1. Bi10Fe8O27 [Cm]: r2SCAN+U net moment 0.0 μB/atom
2. Mn7Cu2Ga3 [No. 71]: r2SCAN density 7.03 g/cm³, energy above competing phases 46 meV/atom, cohesive energy 3.38 eV/atom, states at Fermi level 0.48 per eV per atom
3. Ir2MoO6(210) slab [No. 136]: r2SCAN surface energy 1.6 J/m2
4. Mg2MnNi3 [No. 166]: r2SCAN shear modulus 62 GPa, Young's modulus 157 GPa
5. CuNi2CrO6 [No. 11]: r2SCAN+U volume 11 Å³/atom
6. NiGa [No. 198]: r2SCAN shear modulus 70 GPa, Young's modulus 185 GPa
7. La2Tc3O9 [No. 51]: HSE06 largest atomic moment 1.55 μB, magnetisation 0.00 T, lead of parallel spins over the best other order -238 meV per magnetic atom
8. Zn4Ge4SbAs7 [F-43m]: r2SCAN density 5.27 g/cm³, energy above competing phases 131 meV/atom, cohesive energy 2.83 eV/atom, states at Fermi level 0.34 per eV per atom